Crystal	Symmetry	System	Method	Remark	Result
Al4As3P	No. 215	-	WC	-	average volume per atom 22.6 A^3/atom
RbO3Cl	No. 160	Sr incorporated on the Rb sublattice, dopant: Sr, 14.3%	DFT (PBE)	-	a 5.940 Å; unit-cell parameter c 9.281 Å; average nearest-neighbor distance at the 9-coordinate dopant site 2.765 Å; relative variation of the volume per atom -3.469 %
In2SeS	No. 164	neutral In-on-S antisite defect, (0001)-oriented, in-plane biaxial strain of -1.5%, supercell size 32 atoms	PBE+D3(BJ)	-	avg. 1NN radial relaxation around the defect (+ outward, − inward) -0.016 Å; max. displacement of host atoms 0.197 Å
1T-NiTe2	P-3m1	(10-10) surface, 16.6 Å film	DFT (PBE)	-	mean nearest-neighbour distance 2.552 Å; film thickness t from the outermost nuclear positions 15.40 Å; smallest interatomic separation 2.528 Å
Ti2CSi	Pmc21	-	RPBE	-	mean density of states in a window of roughly ±0.2 eV centred on E_F 0.257 states/eV per atom
Al2CO	P-6m2	(11-20) surface, 6.9 Å film	DFT (PBEsol)	-	ionization potential (IP) 5.27 eV
orthorhombic PtSi	Pnma	(010) surface, 7.2 Å film	DFT (PBEsol)	-	γ_surf 1.70 J m-2
Mo3SnS8	No. 187	Re incorporated on the Mo sublattice (site 2 of 2), dopant: Re, 16.7%	vdW-DF	-	mean density of states in a window of roughly ±0.4 eV centred on E_F 0.190 states/eV per atom; spin polarisation of the electronic states near the Fermi level 5.86 %
HfZr2N3	P21/m	-	MACE-MPA-0 (machine-learned potential)	without LO-TO splitting	highest phonon wavenumber at q = 0 (without LO–TO splitting) 482 1/cm
lead monoselenide	No. 63	ultrathin sheet, 2-layer slab	rev-vdW-DF2	-	cleavage energy 0.44 J m-2
rock-salt CaS	Fm-3m	neutral S vacancy, 32-atom cell	DFT (PBEsol)	-	avg. 1NN radial relaxation around the defect (+ outward, − inward) -0.006 Å; max. displacement of host atoms 0.006 Å
Ga2SeS	P3m1	Br substituting for Se (site 1 of 2), 1 in 8	PBE+D3(BJ)	doubtful: the moment doesn't fit the electron count, so bands are partly filled on this k-mesh	total magnetic moment per cell 0.559 Bohr magnetons; maximum local spin moment 0.031 Bohr magnetons
CoNiRu	No. 44	(010) facet, slab thickness = 7.1 Å	DFT (PBEsol)	-	γ_surf 3.20 J m-2
SiGe	No. 51	-	DFT (PBE)	-	a 3.957 Å; b-axis length 3.964 Å; unit-cell parameter c 5.604 Å; ρ 3.805 g/cm³; mean nearest-neighbour distance 2.406 Å; mean Ge–neighbor distance (4 nearest neighbors) 2.446 Å
Ge6Si	C2/m	(100) surface, 16.3 Å film, hydrogen-capped	DFT (PBE)	-	ionization potential (IP) 4.45 eV
Cu2O	Pn-3m	N substituting for O, 1 in 8	DFT (PBE)	doubtful	substitution energy E_sub 2.50 eV